First-principles data

| formula | symmetry | system | method | remark | result |
|---|---|---|---|---|---|
| zinc-blende carborundum | - | substitutional Te on the C site (TeC), defects of charge +2 at 1 × 10²⁰ cm⁻³, no scattering by free electrons or holes | HSE06 (partly with r²SCAN force constants) + T-matrix and Boltzmann transport | the same calculation in r2SCAN missed its lab check on dopants that give free carriers; the defect's scattering is probably a little low; may not be converged in the phonon mesh | lattice thermal conductivity κL at 300 K including only the force-constant perturbation of the defect 326 W/m-K |
| wurtzite GaN | P63mc | Si on Ga's site, charge +1, no free-carrier scattering, 1e20 defects/cm³, averaged over directions | HSE06 (partly with r²SCAN force constants) + T-matrix and Boltzmann transport | the same calculation in r2SCAN missed its lab check on dopants that give free carriers; the defect's scattering is probably a little low | lattice thermal conductivity κL at 300 K including only the force-constant perturbation of the defect 191 W/m-K |
| zinc-blende boron monophosphide | F-43m, no. 216 | substitutional Si on the B site (SiB), defects of charge +1 at 1 × 10²⁰ cm⁻³, no scattering by free electrons or holes | r²SCAN + T-matrix and Boltzmann transport | this method missed its lab check on dopants that give free carriers | κ_lat at 300 K with boundary scattering (L = 20 nm) 28.9 W/m-K; κ_lat at 300 K with boundary scattering (L = 100 nm) 71.9 W/m-K; κ_lat at 300 K with boundary scattering (L = 1000 nm) 157 W/m-K |
| β-trisilicon tetranitride | - | substitutional Ge on the Si site (GeSi), uncharged defects at 1E20/cm3, mean over crystal directions | PBEsol (partly with r²SCAN force constants) + T-matrix and Boltzmann transport | the same calculation in r2SCAN missed its lab check; this method makes the pure crystal's conductivity far too high | lattice thermal conductivity at 300 K with defect scattering from the mass difference only 103 W/m-K; lattice thermal conductivity κL at 300 K including only the force-constant perturbation of the defect 140 W/m-K |
| carbon | Fd-3m, no. 227 | substitutional H impurity (HC), neutral, off-center H, 1 unpaired electron | HSE06 (partly with r²SCAN force constants) + T-matrix and Boltzmann transport | the same calculation in r2SCAN missed its lab check; leaves out scattering by the defect's spin or reorientation; rough, as it's largely extrapolated to long waves; from a small supercell, whose images affect the defect strongly | κ_lat(300 K) at a defect concentration of 1×10²¹ cm⁻³ 265 W/m-K |
| aluminium nitride | - | substitutional H on the N site (HN), defects of charge +2 at 1×10²⁰ cm⁻³, no scattering by free electrons or holes, mean over crystal directions | r²SCAN + T-matrix and Boltzmann transport | this method missed its lab check on dopants that give free carriers; the defect's scattering is probably a little low | lattice thermal conductivity κL at 300 K including only the force-constant perturbation of the defect 167 W/m-K |
| zinc-blende InP | F-43m | Cl on P's site, charge +2, no free-carrier scattering | PBEsol (partly with r²SCAN force constants) + T-matrix and Boltzmann transport | the same calculation in r2SCAN missed its lab check on dopants that give free carriers; the defect's scattering is probably a little low | phononic thermal conductivity at 300 K with 1 × 10¹⁷ defects per cubic centimeter 50.8 W/m-K; lattice thermal conductivity (LTC) with 1 × 10^18 defects/cm^3 at T = 300 K 48.0 W/m-K; lattice heat conductivity for 1 × 10¹⁹ defects per cubic centimeter at 300 K 35.8 W/m-K; phonon thermal conductivity at 300 K and a defect density of 1 × 10²⁰ cm⁻³ 18.5 W/m-K; κ_lat(300 K) at a defect concentration of 1×10²¹ cm⁻³ 8.07 W/m-K |
| zinc monoxide | - | substitutional P on the O site (PO), neutral charge state, 1 unpaired electron, defect concentration 1 × 10²⁰ cm⁻³ | r²SCAN + T-matrix and Boltzmann transport | this method missed its lab check; leaves out scattering by the defect's spin or reorientation; the change in the bonds probably reaches beyond the atoms calculated | 300 K lattice thermal conductivity k⊥c 27.3 W/m-K; lattice thermal conductivity along the c axis at 300 K 31.1 W/m-K |
| elemental silicon | - | substitutional W impurity (WSi), charge state 0, 2 unpaired spins | r²SCAN + T-matrix and Boltzmann transport | this method missed its lab check; leaves out scattering by the defect's spin or reorientation | phononic thermal conductivity at 300 K with 1 × 10¹⁷ defects per cubic centimeter 163 W/m-K; lattice thermal conductivity (LTC) with 1 × 10^18 defects/cm^3 at T = 300 K 153 W/m-K; lattice heat conductivity for 1 × 10¹⁹ defects per cubic centimeter at 300 K 118 W/m-K; phonon thermal conductivity at 300 K and a defect density of 1 × 10²⁰ cm⁻³ 55.2 W/m-K |
| c-boron nitride | - | substitutional Cr on the B site (CrB), defect density 1e20 cm-3, +1 charge state, 2 unpaired spins, electron-phonon scattering not included | HSE06 (partly with r²SCAN force constants) + T-matrix and Boltzmann transport | the same calculation in r2SCAN missed its lab check on dopants that give free carriers; the defect's scattering is probably a little low; leaves out scattering by the defect's spin or reorientation; from a small supercell, whose images affect the defect strongly | lattice thermal conductivity κL at 300 K including only the force-constant perturbation of the defect 466 W/m-K |
| ZnInGaO4 | R3m | Ti on Zn's site, ordered model, charge +2, no free-carrier scattering, averaged over directions | HSE06 (partly with r²SCAN force constants) + T-matrix and Boltzmann transport | the same calculation in r2SCAN missed its lab check on dopants that give free carriers; the defect's scattering is probably a little low; the real, disordered material conducts heat much less well | phononic thermal conductivity at 300 K with 1 × 10¹⁷ defects per cubic centimeter 25.4 W/m-K; lattice thermal conductivity (LTC) with 1 × 10^18 defects/cm^3 at T = 300 K 25.3 W/m-K; lattice heat conductivity for 1 × 10¹⁹ defects per cubic centimeter at 300 K 24.8 W/m-K; phonon thermal conductivity at 300 K and a defect density of 1 × 10²⁰ cm⁻³ 21.6 W/m-K; κ_lat(300 K) at a defect concentration of 1×10²¹ cm⁻³ 13.6 W/m-K |
| magnesium monoxide | - | substitutional Y on the Mg site (YMg), defects of charge +1 at 1 × 10²⁰ cm⁻³, no scattering by free electrons or holes | PBEsol (partly with r²SCAN force constants) + T-matrix and Boltzmann transport | the same calculation in r2SCAN missed its lab check on dopants that give free carriers; the defect's scattering is probably a little low | κ_lat at 300 K with boundary scattering (L = 20 nm) 16.2 W/m-K; κ_lat at 300 K with boundary scattering (L = 100 nm) 24.4 W/m-K; κ_lat at 300 K with boundary scattering (L = 1000 nm) 32.0 W/m-K |
| gallium monoarsenide | - | Li interstitial (Li_i), defects of charge +1 at 1 × 10²⁰ cm⁻³, no scattering by free electrons or holes | HSE06 (partly with r²SCAN force constants) + T-matrix and Boltzmann transport | the same calculation in r2SCAN missed its lab check on dopants that give free carriers; the defect's scattering is probably a little low | lattice thermal conductivity κL at 300 K with the defect modeled as a massless force-constant perturbation 38.8 W/m-K |
| aluminium arsenide | - | substitutional O on the As site (OAs), defect charge +1, O in a relaxed off-site position, scattering by free carriers excluded | r²SCAN + T-matrix and Boltzmann transport | this method missed its lab check on dopants that give free carriers; the defect's scattering is probably a little low | phononic thermal conductivity at 300 K with 1 × 10¹⁷ defects per cubic centimeter 100 W/m-K; lattice thermal conductivity (LTC) with 1 × 10^18 defects/cm^3 at T = 300 K 96.6 W/m-K; lattice heat conductivity for 1 × 10¹⁹ defects per cubic centimeter at 300 K 74.4 W/m-K; phonon thermal conductivity at 300 K and a defect density of 1 × 10²⁰ cm⁻³ 32.8 W/m-K; κ_lat(300 K) at a defect concentration of 1×10²¹ cm⁻³ 11.5 W/m-K |
| germanium | - | substitutional Pt impurity (PtGe), electrically neutral, 1x10^20 defects/cc | r²SCAN + T-matrix and Boltzmann transport | this method missed its lab check; rough, as its electronic state depends on the k-points | κ_lat at 300 K with boundary scattering (L = 20 nm) 5.95 W/m-K; κ_lat at 300 K with boundary scattering (L = 100 nm) 10.0 W/m-K; κ_lat at 300 K with boundary scattering (L = 1000 nm) 13.0 W/m-K |
| α-aluminum(III) oxide | - | F interstitial (F_i), defects of charge -1 at 1×10²⁰ cm⁻³, no scattering by free electrons or holes, mean over crystal directions | PBEsol (partly with r²SCAN force constants) + T-matrix and Boltzmann transport | the same calculation in r2SCAN missed its lab check on dopants that give free carriers; the defect's scattering is probably a little low | lattice thermal conductivity κL at 300 K with the defect modeled as a massless force-constant perturbation 31.8 W/m-K |